Computed values

Sn7Zn8Mg8Ge9AsN31(101) slab (P1) | DFT (r2SCAN) (remark: may be polar) | surface formation energy: 1.60 J m⁻²
samarium pyrogermanate pyrochlore, ion: H, by: interstitial, directions: 3 | a learned potential (on structures that it relaxed and DFT didn't) | 3D migration barrier of interstitial H (machine-learning potential): 0.88 eV
Ra2ZnTeO6 (P-3m1) | DFT (r2SCAN) | shear modulus μ: 52 GPa | Young's modulus: 135 GPa
GaCa3LiAs2S2 (P2/m) | DFT (r2SCAN) | shear modulus μ: 41 GPa | Young's modulus: 99 GPa
Zr10Lu9N20 (R-3m) | DFT (r2SCAN) | ΔHf: -1.94 eV/atom
LiSi3CN3 (Cmc21) | hybrid DFT (HSE06) | magnetization M: 0.00 μ_B/atom
OsTaHf2(311) slab (Fm-3m) | DFT (r2SCAN) | work function: 3.44 eV
Sn3O2Br2 (Cmcm) | hybrid DFT (HSE06) | computed bandgap: 2.32 eV
V7Ti16CuO40 (P-1) | r2SCAN+U | atomic volume: 10.7 Å3/atom
Mg2Cd3TeS4 (I-4m2), neutral Cd vacancy, Cd-rich | r2SCAN+rVV10 | defect formation energy: 2.62 eV
RhAlLa2O6 (R-3) | TASK | computed TASK lowest direct band gap minus fundamental band gap: 0.00 eV
SnZnO2 (Pnnm) | hybrid DFT (HSE06) | computed Eg^dir: 3.43 eV
Sc9K2RbTe12 (C2/m) | r2SCAN+rVV10 | ΔHf: -1.42 eV/atom
K2Sc9Te12 (P-31m) | r2SCAN+rVV10 | magnetization M: 0.00 μ_B/atom
Cd5Hg5Te2S8 (I-4) | r2SCAN+rVV10 | ΔHf: -0.46 eV/atom
CdI2-type hafnium disulfide | an optimally tuned hybrid (PBE-based) | tuned short-range exact-exchange mixing parameter: 27.7 % | WF spread Ω for the orbital used to tune the hybrid: 2.36 Å²
SnSr3H2 (Cmcm) | hybrid DFT (HSE06) | computed Eg^dir: 0.56 eV | computed band gap including spin-orbit coupling: 0.52 eV
Ti3ScC4 (R-3m) | DFT (r2SCAN) | bulk modulus K: 232 GPa
Y2SiPoO4 (Pbcm), interstitial H | the study of a defect (r2SCAN, against HSE06's band edges) | defect formation energy E_f (EF at midgap, most favorable chemical potentials): 1.71 eV
SiTeO4 (P21/m) | hybrid DFT (HSE06) | computed bandgap: 5.31 eV
Hg4Zr5C2N2 (P3m1) | DFT (r2SCAN) | atomic volume: 16.6 Å3/atom
Sc3TeS (P21/m) | DFT (r2SCAN) | magnetization M: 0.00 μ_B/atom
Hf2KN3 (I4/mmm) | r2SCANh | ΔHf: -1.61 eV/atom
PdCu6Au6Zn3 (P4/mmm) | DFT (r2SCAN) | shear modulus μ: 24 GPa | Young's modulus: 69 GPa
Ti2Zr3Si3 (Fmm2) | DFT (r2SCAN) | atomic volume: 17.8 Å3/atom
Pt14Te25 (Cm) | r2SCAN+D4 | magnetization M: 0.00 μ_B/atom
Ta4Se9 (Cm) | r2SCAN+rVV10 | mass per unit volume: 7.04 g/cm^3 | crystal binding energy relative to isolated atoms: 5.19 eV/atom | density of states at the Fermi level: 0.564 per eV per atom
ternary skutterudite Co2Ge3Te3 | rev-vdW-DF2 | mass per unit volume: 7.14 g/cm^3 | signed distance to the hull of all other phases (positive above): -17 meV atom⁻¹
Zr5HfN4 (C2/m), dilute Cu impurity | DFT (r2SCAN) | E_sol(Cu): 1.78 eV | enthalpy of solution of Cu at saturation: 2.20 eV | Cu solute misfit volume ΔV: 11.4 Å3 | ΔH_sol(saturation) − ΔH_sol(elemental reference): 0.42 eV
ε-dititanium nitride (P42/mnm), V_N^{0}, at the N-rich extreme | DFT (r2SCAN) | defect formation energy: 4.60 eV
Nb3Re2Sb2 (I4/mmm), (001) surface | DFT (r2SCAN) | surface formation energy: 0.06 J m⁻²
Bi4O5F2 (P21) | DFT (r2SCAN) | self-trapped hole level depth: 1.55 eV | STH binding energy: 0.63 eV